Nb3Be2 (P4/mbm), (101) top surface, current in that plane and perpendicular to [010], single crystal with fully diffuse surfaces by r²SCAN + a Boltzmann size-effect model (remark: not checked against measurements; its bulk resistivity comes from a calculation that missed its lab check) => 295 K resistivity of a square nanowire, 5 nm × 5 nm cross-section 66.2 μΩ cm, 295 K resistivity of a square nanowire, 10 nm × 10 nm cross-section 54.6 μΩ cm, 295 K resistivity of a square nanowire, 20 nm × 20 nm cross-section 49.1 μΩ cm
amorphous phase of In-Ga-Zn-O with 1:3:2 cation stoichiometry, O atom (bonded to 3 Ga at 1.86 to 2.05 Å), defect-free, quenched sample 5 by HSE06 on r²SCAN geometries (remark: such values missed their lab check; a learned potential made the glass; the sign means little, as η is near 1) => nuclear quadrupole coupling constant C_Q of ¹⁷O 4.72 MHz
w-GaN:Sc with Sc at 33.3% of cation sites, (0001) film at +1% biaxial strain, one quasi-random Ga32Sc16N48 cell by r²SCAN+rVV10 => effective coordination number around Ga 4.0, average bond distance of Ga to its bonded neighbors 1.967 Å, effective coordination number around Sc 4.0, average bond distance of Sc to its bonded neighbors 2.085 Å, effective coordination number around N 3.9, average bond distance of N to its bonded neighbors 1.998 Å
amorphous phase of In-Ga-Zn-O with 3:1:1 cation stoichiometry, Zn atom (bonded to 4 O at 1.99 to 2.06 Å), defect-free, quenched sample 2 by HSE06 on r²SCAN geometries (remark: such values missed their lab check; a learned potential made the glass) => ⁶⁷Zn quadrupole coupling constant (C_Q) 21.6 MHz
isolated neutral S–Rh atom pair, lowest electronic state found by scalar-relativistic r²SCAN => highest occupied one-electron energy level at an internuclear separation of 0.6 Å -5.98 eV, highest occupied one-electron energy level at an internuclear separation of 0.7 Å -6.38 eV, highest occupied one-electron energy level at an internuclear separation of 0.8 Å -5.01 eV, highest occupied one-electron energy level at an internuclear separation of 0.9 Å -4.31 eV, highest occupied one-electron energy level at an internuclear separation of 1 Å -4.71 eV, highest occupied one-electron energy level at an internuclear separation of 1.1 Å -5.16 eV
C-type yttrium(III) oxide, H_i, charge 0, spin 1/2, about C3 symmetry, nucleus: Y with 6 O at 2.25 to 2.33 Å, 4.43 Å from the atom with the most spin, mean of 3 alike by HSE (remark: this charge is never the stable one; the isotropic part lacks core polarization) => ⁸⁹Y Fermi contact coupling a_iso -1.82 MHz, A_dip(⁸⁹Y) (A∥ = A_iso + 2A_dip) -0.24 MHz
(101) surface of α-cristobalite SiO2 with a single-silanol density of 4.9 nm⁻², etch step (*O)SiF3 + CF2(g) → SiF3-CF2-*O (CF2 inserting into the Si-O back bond; once the site has reacted with 2 HF), 1.63 nm² cell by r²SCAN+rVV10 => Si–C distance of the newly created bond at the product geometry 1.90 Å, O–C distance of the newly created bond at the product geometry 1.35 Å
Cu2O(100) with 5.6 bridging OH per nm² (a model of copper's native oxide), inhibitor layer of bis(dimethylamino)dimethylsilane (bound by SiMe2(NMe2)2 + H* → SiC4H12N* + C2H7N), 1.43 nm² cell by r²SCAN+rVV10 (remark: this method missed its lab check on layers' densities and losses) => incremental reaction energy per molecule from 0 to 0.7 molecules per nm² -1.23 eV, incremental reaction energy per molecule from 0.7 to 1.4 molecules per nm² -1.34 eV, incremental reaction energy per molecule from 1.4 to 2.1 molecules per nm² -0.71 eV
(0001) slab in vacuum with 10 cation layers cleaved from bulk wurtzite AlN (space group P6_3mc), 2×2 cell, with 3 × (F⁻ added on the positive face and H⁺ added on the negative face) per 33 Å² cell by r²SCAN+rVV10 (remark: not checked against measurements; sensitive to the arrangement of H) => E_vac(P+ face) − E_vac(P− face) 6.50 eV
Si-rich antiphase boundary on (0 0 1) with displacement vector 1/3[0 0 -1] in C11b WSi2 by GGA-PBEsol (remark: not checked against measurements) => specific energy of the antiphase boundary, referenced to an elemental silicon reservoir 2.095 J m-2
a-InGaZnO4, O atom (bonded to 1 In and 3 Zn; 2.42 Å from the defect) at an O vacancy (charge +2; the missing O was bonded to 2 Ga and 1 Zn; nearest metals Ga at 1.6 Å, Zn at 1.9 Å, Zn at 2.5 Å, Ga at 2.8 Å and Zn at 3.1 Å) by LAK on r²SCAN geometries (remark: such values missed their lab check; a learned potential made the glass; includes a lasting rearrangement of the glass) => nuclear quadrupole coupling constant C_Q of ¹⁷O -2.10 MHz
gaseous GeH3(NH2), name: aminogermane by ωB97M-V//ωB97X-D3(BJ) (remark: not checked against measurements) => ionization energy without geometry relaxation 9.79 eV, ionization energy (adiabatic) 9.06 eV
bare W(110), reaction HfCp(NMe2)3 → Hf(C5H5)(NMe2)2* + NMe2* (HfCp(NMe2)3 = (cyclopentadienyl)tris(dimethylamido)hafnium) at a full inhibitor layer of 1-hexyne (bound by BuCCH → C6H9* + ½ H2; 5.4 per nm²), 1.48 nm² cell, gas at 10 Pa by transition-state theory on optB88-vdW//r²SCAN+rVV10 (remark: not checked against measurements; from a constrained structure, not a true saddle; with estimated vibrations) => log10[k(250 °C)/s⁻¹] for the adsorbed precursor state reacting -86.3
YHg (Pm-3m), r2SCAN structure by PBEsol + Boltzmann transport with a constant relaxation time (remark: the same calculation in r2SCAN missed its lab check on Hall coefficients for a constant mean free path; the mean Hall coefficient's sign depends on the scattering that is assumed) => ordinary Hall coefficient for ω_cτ ≪ 1 at 295 K (R_H < 0 for electrons) -1.16 ×10⁻¹⁰ m³/C
wurtzite AlN with Mg on 8.33% of the cation sites and Zr on 8.33% of the cation sites, (0001) film at +2% biaxial strain, one quasi-random Al40Mg4Zr4N48 cell, single domain by r²SCAN+rVV10 (remark: this method missed its lab check) => d33,f along the film normal 9.89 pm/V
in-layer Mo_int in 2H-MoS2 (free-standing monolayer, ε_xx = ε_yy = +4%) by dielectric-dependent range-separated hybrid r²SCAN (remark: such values missed their lab check) => trap level E_t − E_v (+1/0) 0.41 eV, donor ionization energy (+1/0) 1.35 eV, (+1/0) charge transition level relative to the vacuum level -5.95 eV